According to PBEsol+DMFT, a (101)-oriented K₂MnCl₄Br₂ surface (I4/mmm) (22.6 Å film) has a highest long-lived on-site d-electron moment in the paramagnetic (PM) phase of 3.302 Bohr magnetons and a maximum short-time (τ = 0) d-shell moment of 3.510 Bohr magnetons. According to DFT (LDA), Ta_{Hf} in HfCrSi (Pnma) (1 in 8) has a density of states within about 0.4 eV of the Fermi energy of 0.773 states/eV per atom. At the DFT-r2SCAN level, the (110) surface of VMo (Pm-3m) (8.6 Å film) shows a surface energy σ of 2.85 J/m2. At the DFT-PBEsol level, Re_{W} in WAlO₄ (C2/m) (1 in 6) shows a calculated E_LUMO − E_HOMO of 0.308 eV. According to DFT-HSE06, a (100)-oriented YSc₂Sb₃ surface (I4/mmm) (4.2 Å film) has a valence band maximum below the vacuum level of 4.79 eV. According to DFT-HSE06, Sb_{Sn} in MgSnF₆ (R-3) (1 in 4) has a lattice parameter a of 5.452 angstrom, a cell length c of 13.75 angstrom, a mean dopant–neighbour distance over the 6 closest atoms of 2.025 angstrom and a change in average atomic volume of 1.199 %. According to DFT-PBEsol, a (010)-oriented α-Li₂IrO₃ surface (C2/m) (8.4 Å film) has an electron affinity (EA) of 5.13 eV. According to HISS, a (110)-oriented VN surface (I4₁md) (6.6 Å film) (remark: doubtful: it includes the strain energy of another functional's geometry) has a surface energy σ of 3.33 J/m2. At the DFT-HSE06 level, a (001)-oriented MgPb₆S₇ surface (C2/m) (9.1 Å film) shows a surface energy σ of 0.17 J/m2. According to DFT-r2SCAN, neutral V_{P} in CsZn₄P₂As (P4/mmm) (32-atom cell) has a mean outward displacement of first-shell atoms from the defect site of -0.176 angstrom and a maximum displacement of a host atom from its unrelaxed position of 0.177 angstrom. At the DFT (LDA) level, Pb_{Al} in Sc₆Al₂N (Fm-3m) (1 in 8) (remark: doubtful: it includes the strain energy of another functional's geometry) shows an energy of substitution of -0.45 eV. At the mBEEF level, a (001)-oriented BiGaO₃ surface (P2₁/c) (11.3 Å film) shows an electron affinity (EA) of 2.68 eV. According to DFT-PBEsol, O_{N} (site 3 of 6) in TaW₂N₃ (P3m1) (1 in 24) has an energy of substitution of -1.35 eV. According to DFT-r2SCAN, Zr₃NiCu₂Al₃ (P31m) has a density of states within about 0.4 eV of the Fermi energy of 0.520 states/eV per atom. According to DFT-HSE06, Cd₄SnS₄Se (R3m) has a density of states within about 0.4 eV of the Fermi energy of 0.044 states/eV per atom. At the PET-OMat-S+D3(BJ) (machine-learned potential) level, BiInTe₃ (P2₁/m) shows an atomic volume of 37.7 A^3/atom.